DFT results

## amorphous InGaZnO4, O atom (bonded to 1 In, 2 Ga and 1 Zn; 3.75 Å from the defect) at an O vacancy (charge +2; the missing O was bonded to 1 In, 1 Ga and 1 Zn; nearest metals In at 2.1 Å, Zn at 2.2 Å, Ga at 2.4 Å, Zn at 2.9 Å and Zn at 3.0 Å)
r2SCAN results
remark: such values missed their lab check; a learned potential made the glass
¹⁷O quadrupolar coupling constant C_Q: -4.35 MHz
asymmetry parameter η of the electric field gradient tensor: 0.31